Computed values

crystal & space group & case & measured & method & remark & result \\
\hline
ordered Mn$_2$Zr$_{0.5}$Ti$_{0.5}$Se$_4$ & P$\bar{1}$ & - & - & PET-OMat-S (machine-learned potential) & - & transverse speed of sound in a polycrystal 2.283 km/s; elastic Debye temperature 271.6 K \\
PdZrWSe$_6$ & - & neutral W antisite on the Se site ($\mathrm{W_{Se}}$) (site 6 of 6) in a sheet, 27 atoms per supercell & - & r2SCAN & - & density of states within about 0.4 eV of the Fermi level 0.285 states/eV per atom \\
Ca$_2$Al$_2$Se$_5$ & P$\bar{3}$m1 & In-for-Al substitution ($\mathrm{In_{Al}}$), substituted fraction x = 1/8 & - & PET-OMat-S+D3(BJ) (machine-learned potential) & - & substitution energy 0.62 eV \\
thortveitite-type scandium digermanate & C2/m & vanadium-for-Ge substitution, doped with 25% vanadium & - & PBEsol & - & net spin moment of the cell 1 μB; largest spin moment on one atom 0.746 μB \\
LaYCu$_2$Hf$_4$N$_8$ & Amm2 & - & - & HISS & - & hole mass (harmonic mean over directions) 0.562 m_e \\
tellurium & P2$_1$2$_1$2$_1$ & (010) facet, film 8.5 angstroms in thickness & bulk Te (trigonal): band gap = 0.33 eV (300 K, direct) & HISS+SOC & - & calculated band gap 0.78 eV \\
hafnium(IV) sulfide & Fd$\bar{3}$m & (001) facet, film 10.2 angstroms in thickness & - & LDA & - & ionization potential 6.08 eV \\
MgZr$_3$Ir$_2$NiAlGa & Pm & - & - & PBEsol & - & formation energy -0.70 eV per atom \\
ordered Ga$_{0.75}$Al$_{0.25}$As$_{0.125}$Sb$_{0.875}$ & Cm & - & - & MACE-MPA-0 (machine-learned potential) & - & shear modulus (Hill average) 26.50 GPa; Young's modulus (Hill average) 67.78 GPa; Poisson's ratio (Hill average) 0.279; Vickers hardness (empirical estimate) 4.002 GPa \\
Ca$_4$Ir & Pm$\bar{3}$m & Fe-for-Ir substitution ($\mathrm{Fe_{Ir}}$), substituted fraction x = 1/8 & - & HSE06 & doubtful & net spin moment of the cell 3.236 μB \\
trilithium arsenide & P6$_3$/mmc & (0001) facet, film 7.8 angstroms in thickness & - & HSE06 & - & calculated smallest direct gap 1.839 eV \\
Cu$_2$HfSSe$_2$ & P$\bar{1}$ & neutral Cu antisite on the Hf site ($\mathrm{Cu_{Hf}}$), 24 atoms per supercell & - & HSE06 & - & calculated widest gap near the Fermi level 1.024 eV; calculated gap between filled and empty levels 0.000 eV \\
WIrCo$_2$ & Cmcm & (001) facet, film 8.3 angstroms in thickness & - & PBEsol & - & surface energy 3.05 J/m² \\
TiNbSi$_2$As$_2$ & P4mm & - & - & SCAN & - & density of states within about 0.4 eV of the Fermi level 0.293 states/eV per atom \\
Ga$_2$AlAsSb$_2$ & Pm & Zn-for-Ga substitution ($\mathrm{Zn_{Ga}}$) (site 1 of 4), substituted fraction x = 1/8 & - & PBEsol & - & calculated gap between filled and empty levels 0.000 eV \\
RuSn$_2$ & I4/mcm & - & - & PBEsol & - & density of states within about 0.2 eV of the Fermi level 0.685 states/eV per atom \\
GdCuCd & P$\bar{6}$2m & (10$\bar{1}$0) facet, film 6.4 angstroms in thickness & - & PBEsol & - & density of states within about 0.2 eV of the Fermi level 1.879 states/eV per atom; spin polarisation near the Fermi level -43.81 %; largest spin moment on one atom 7.065 μB \\
LaZnAl$_2$Si & I4mm & neutral La-site vacancy ($\mathrm{V_{La}}$), 25 atoms per supercell & - & PBEsol & - & density of states within about 0.4 eV of the Fermi level 0.427 states/eV per atom \\
L12-ordered Fe$_3$Pt & - & (311) facet, film 6.6 angstroms in thickness & - & HSE06 & doubtful: it includes the strain energy of another functional's geometry & surface energy 1.86 J/m² \\
Hf$_2$TaSSe$_5$ & Cm & atomically thin sheet, 2L & - & rVV10 & - & cleavage energy 0.43 J/m² \\
MgScAu$_2$Si$_2$ & Amm2 & Sn-for-Si substitution ($\mathrm{Sn_{Si}}$), substituted fraction x = 1/8 & - & PBEsol & - & density of states within about 0.4 eV of the Fermi level 0.304 states/eV per atom \\
triiron silicide & Fm$\bar{3}$m & - & - & PBEsol+DMFT & - & largest lasting moment of a d shell in the paramagnet 2.303 μB; largest instantaneous moment of a d shell 2.579 μB \\
Ca$_2$GeS$_4$ & Ama2 & - & - & r2SCAN+D3(BJ)-ATM & - & calculated widest gap near the Fermi level 2.899 eV; calculated gap between filled and empty levels 2.899 eV \\
NiAuIn$_4$ & P4/mmm & (101) facet, film 3.7 angstroms in thickness & - & PET-OMat-S (machine-learned potential) & - & surface energy 0.53 J/m² \\
ordered Cd$_{0.5}$Zn$_{0.5}$Te & Pmc2$_1$ & (110) facet, film 3.8 angstroms in thickness & - & HSE12 & doubtful: it includes the strain energy of another functional's geometry & surface energy 0.19 J/m² \\
MnPt2Sn4 & R-3m & (0001) surface, 9.1 Å film & - & HSE06 & - & net magnetic moment 0.56 μB per atom \\
CaZr$_3$N$_4$ & P6$_3$/mmc & Ti-for-Zr substitution ($\mathrm{Ti_{Zr}}$) (site 2 of 2), substituted fraction x = 1/18 & - & LDA & doubtful: it includes the strain energy of another functional's geometry & substitution energy 0.55 eV \\
YNi4Ga6 & P-6m2 & - & - & PBEsol+DMFT & - & largest lasting moment of a d shell in the paramagnet 0.057 μB; largest instantaneous moment of a d shell 0.982 μB \\
Mg$_6$Cd$_{15}$SbTe$_{20}$ & Cm & - & - & HSE06 & - & calculated gap between filled and empty levels 0.000 eV \\
PdNi$_2$Si$_3$ & P4mm & - & - & LDA & - & density of states within about 0.4 eV of the Fermi level 0.305 states/eV per atom \\
Ti$_5$ZnGa$_2$ & I4/mmm & (100) facet, film 9.9 angstroms in thickness & - & HISS & doubtful: it includes the strain energy of another functional's geometry & surface energy 1.87 J/m² \\
VMn$_2$As & Fm$\bar{3}$m & P-for-As substitution ($\mathrm{P_{As}}$), substituted fraction x = 1/8 & - & HSE06 & - & density of states within about 0.4 eV of the Fermi level 0.046 states/eV per atom \\